1. H-capped Si(111) (one H per first-layer Si) functionalized with 2.6 I per nm² by displacement of H, recoil ejection of I from the surface, outward normal impulse on an outermost iodine atom bound to 1 surface silicon atom, recoil energy 4.287 eV, one trajectory in a 1.15 nm² simulation cell at 0 K: r2SCAN molecular dynamics rise of the I (at 20.59 fs) 0.51 Å, rise of the I (at 44.79 fs) 1.03 Å, rise of the I (at 73.39 fs) 1.53 Å, rise of the I (at 108.59 fs) 2.00 Å, rise of the I (at 159.19 fs) 2.51 Å
2. wurtzite ZnO [No. 186], Bi-on-Zn substitution (Bi_Zn), charge +2, spin 1/2, about C3v symmetry, nucleus: O with 4 Zn at 1.92 to 1.98 Å, 3.15 Å from the atom with the most spin, mean of 6 alike: r2SCAN on HSE06 geometries quadrupole coupling eQVzz/h of ¹⁷O -0.38 MHz, net spin on the atom (in its Voronoi cell) 0.007 electrons